DFT results

Q: What does DFT (r2SCAN) give for Ti2Ta3Mo4 in No. 164 (remark: 57% if the elements aren't told apart)?
A: The fraction of the Wulff shape covered by the predominant {hkl} family is 28.7 %.

Task: estimate the DFT (r2SCAN) result for Ta2Nb3Mo2 in No. 166 (remark: 63% if the elements aren't told apart).
Answer: fraction of the Wulff shape covered by the predominant {hkl} family 32 %